P-3m1 CaMg2Sb2(0001) on P3221 SiO2(10-10) / r2SCAN+rVV10 / minimum interfacial distance: 1.84 Å
cobalt monosilicide (100) (P2_13)/silver aluminum selenide (101) (I-42d) interface / r2SCAN+rVV10 / minimum interfacial distance: 2.39 Å / interface dipole Δ: -0.237 eV
vanadium aluminum carbide (10-10) (P6_3/mmc)/AlWO4(20-1) (C2/m) interface / r2SCAN+rVV10 / minimum interfacial distance: 1.85 Å / interface dipole Δ: -1.18 eV
MnGa(001) (P4/mmm)/gallium selenide (0001) (P6_3/mmc) interface / r2SCAN+rVV10 / minimum interfacial distance: 2.41 Å
Ti6O(10-10) (P-31c)/chromium sulfide bromide (001) (Pmmn) interface / r2SCAN+rVV10 / minimum interfacial distance: 2.63 Å / interface dipole Δ: -2.17 eV
copper(100) (Fm-3m)/bismuth oxytelluride (103) (I4/mmm) interface / r2SCAN+rVV10 / minimum interfacial distance: 2.05 Å / interface dipole Δ: 0.473 eV
Im-3m W(110) on P21/c Ca3WO6(010) / r2SCAN+rVV10 / minimum interfacial distance: 2.07 Å / interface dipole Δ: 1.69 eV
Cmcm ScGe(010) on Pnma GdScO3(001) / r2SCAN+rVV10 / minimum interfacial distance: 2.03 Å / interface dipole Δ: -0.0280 eV
aluminum(110) (Fm-3m)/aluminum fluoride (10-14) (R-3c) interface / r2SCAN+rVV10 / minimum interfacial distance: 1.87 Å / interface dipole Δ: -1.91 eV
silver(110) (Fm-3m)/copper niobium sulfide (110) (P-43m) interface, lattice match 3 / r2SCAN+rVV10 / minimum interfacial distance: 2.43 Å / interface dipole Δ: -0.285 eV
Fm-3m TiN(100) on Fm-3m LiBr(100) / r2SCAN+rVV10 / minimum interfacial distance: 2.16 Å / interface dipole Δ: -0.371 eV
P63/mmc Zr(0001) on Fd-3m Ge(100) / r2SCAN+rVV10 / minimum interfacial distance: 2.67 Å / interface dipole Δ: 0.0122 eV
Im-3m Ta(110) on R3c BiAlO3(11-20) / r2SCAN+rVV10 / minimum interfacial distance: 2.05 Å
aluminum(110) (Fm-3m)/cuprous chromite (11-20) (R-3m) interface, lattice match 3 / r2SCAN+rVV10 / minimum interfacial distance: 1.83 Å / interface dipole Δ: 0.677 eV
calcium titanate (100) (Pnma)/silica(10-10) (P3_221) interface / r2SCAN+rVV10 / minimum interfacial distance: 1.60 Å
yttrium phosphide (100) (Fm-3m)/lanthanum oxyorthosilicate (10-1) (P2_1/c) interface / r2SCAN+rVV10 / minimum interfacial distance: 2.24 Å / interface dipole Δ: 0.682 eV
Im-3m Nb(110) on Pnma ScAlO3(100) / r2SCAN+rVV10 / minimum interfacial distance: 2.04 Å / interface dipole Δ: 1.38 eV
Y5Ge3(10-10) (P6_3/mcm)/MgAl2C2(10-11) (P-3m1) interface / r2SCAN+rVV10 / minimum interfacial distance: 2.52 Å / interface dipole Δ: 0.392 eV
magnesium(0001) (P6_3/mmc)/titanium disilicide (010) (Cmcm) interface / r2SCAN+rVV10 / minimum interfacial distance: 2.64 Å / work function of Mg minus that of TiSi2: -1.39 eV
iron(110) (Im-3m)/copper aluminum ditelluride (110) (I-42d) interface, lattice match 2 / r2SCAN+rVV10 / minimum interfacial distance: 2.48 Å / interface dipole Δ: 0.627 eV
Im-3m Nb(110) on P42/nmc ZrO2(001), fit 3 / r2SCAN+rVV10 / minimum interfacial distance: 2.15 Å / interface dipole Δ: 0.482 eV
YCu5(10-10) (P6/mmm)/calcium hexafluoroplatinate (01-12) (R-3) interface / r2SCAN+rVV10 / minimum interfacial distance: 1.93 Å / interface dipole Δ: -1.92 eV
tungsten carbide (11-20) (P-6m2)/magnesium dititanate (001) (Cmcm) interface, lattice match 2 / r2SCAN+rVV10 / minimum interfacial distance: 2.00 Å / interface dipole Δ: 0.374 eV
Cmmm Ta5B6(010) on Immm Nb3B4(001) / r2SCAN+rVV10 / minimum interfacial distance: 2.35 Å